Task: estimate the DFT (PBEsol) result for the neutral carbon vacancy in Nb3CN2 [P-6m2] (periodic cell with 24 atoms).
Answer: density of states within about 0.4 eV of the Fermi energy 0.336 states/eV per atom